DFT results

Crystal; Symmetry; Case; Functional; Calculated direct band gap [eV]; Crystal density [g/cm^3]
PbSrCs₂F₆; Cmcm; NM calculation; DFT-HSE06; 4.74; 4.79